Simulation summary

1. SiICH$_{2}$CHCH$_{2}$ adsorbed on the Co/Si termination of CoSi(100): rev-vdW-DF2 d(C–Si) in the adsorbate 1.93 Å, d(Si–I) in the adsorbate 2.79 Å